crystal, space group, method, result
trigonal Ni6FeIr, "P-3m1, No. 164", MACE-MPA-0 (machine-learned potential), lowest Γ-point phonon frequency excluding acoustic modes (imaginary reported as negative) 89.66 cm⁻¹
Cu2CdGeTe4, I-42m, PBEsol, cell volume per atom 28 Å^3/atom
tetragonal TaPt6Ge, "P4/mmm, No. 123", optB88-vdW, "near-Fermi-level density of states (DOS, window half-width ≈ 0.2 eV) 0.684 states/eV per atom"
rhombohedral CaSiF6, "R-3, No. 148", PET-MAD-S 1.6 (machine-learned potential), elastic stiffness coefficient c44 35.53 GPa; ν (Hill average) 0.011; polycrystalline longitudinal sound velocity 3.754 km s⁻¹; aggregate shear-wave velocity VS 2.641 km s⁻¹; Debye temperature from elastic wave velocities 359.6 K